Computed values

Formula & Space group & Case & Method & Result \\
\hline
Sc4C3 & I-43d & +1.5% biaxial strain in the (001) plane & PBEsol & volume 13 Å³ per atom \\
Mg8SSe7 & P3m1 & -1.5% biaxial strain in the (0001) plane & SCAN+rVV10 & mean electron mass 0.22 electron masses \\